Simulation summary

Compound	Space group	Case	Method	Remark	Calculated E_gap (HOMO-LUMO) [eV]
In4Ga2P3As3	P1	neutral As-on-Ga antisite (next to 1 As and 3 P), 24-atom cell	DFT-PBE	-	0.000
hexagonal AgAsBa	P63/mmc, No. 194	neutral arsenic vacancy defect, 24-atom host supercell	LAK	doubtful: the moment doesn't fit the electron count, so bands are partly filled on this k-mesh	0.000
trigonal MoSe3TeW	P3m1, No. 156	neutral tellurium vacancy defect, 24-atom host supercell	DFT-PBEsol	-	0.169
trigonal MoSTe	P3m1, No. 156	neutral sulfur vacancy defect (site 3 of 4), 36-atom host supercell	DFT (LDA)	doubtful: the moment doesn't fit the electron count, so bands are partly filled on this k-mesh	0.000
Zn8S7Te	P3m1	Ga substituting for Zn (site 6 of 8), 4.17% Ga	DFT-PBEsol	-	0.000
tetragonal Pb2SSe	P4/nmm, No. 129	sulfur-site phosphorus, 12.5% P doping	PW91	-	0.000
GaAl2P2As	P3m1	neutral Ga-on-As antisite, 24-atom cell	DFT (LDA)	-	0.000
monoclinic MgO4Zn3	Pm, No. 6	oxygen-site nitrogen (site 4 of 4), 25% N doping	DFT-PBEsol	-	0.000
monoclinic Ge3Se3Sn2Te2	Cm, No. 8	neutral antisite tellurium on the tin sublattice (6-fold site), 30-atom host supercell	DFT-PBEsol	-	0.000
monoclinic Al4N3P	Pm, No. 6	neutral aluminum vacancy defect (site 4 of 4), 32-atom supercell, +1.5% in-plane biaxial strain, (001)-oriented in the ordered crystal's frame	DFT (LDA)	-	0.000
Mo2SeTe3	P3m1	Sb substituting for Te (site 2 of 3), 16.7% Sb	rVV10	-	0.000
cubic C3Si5	P-43m, No. 215	silicon-site indium (next to 4 Si), 1/20 substitution	DFT-PBEsol	doubtful: the moment doesn't fit the electron count, so bands are partly filled on this k-mesh	0.000
tetragonal GeSnTe2	P4/mmm, No. 123	neutral germanium vacancy defect, 32-atom host supercell	DFT-PBEsol	-	0.000
pyrite-type RuTe2	-	neutral lithium interstitial, 24-atom host supercell	DFT-r2SCAN	-	0.000
triclinic Ge7Si5	P1, No. 1	neutral germanium vacancy defect (site 7 of 7), 24-atom host supercell	vdW-DF	-	0.000
monoclinic Ge6Si5Sn	Pm, No. 6	neutral silicon vacancy defect (site 2 of 5), 24-atom host supercell	GFN1-xTB (tight binding)	-	0.000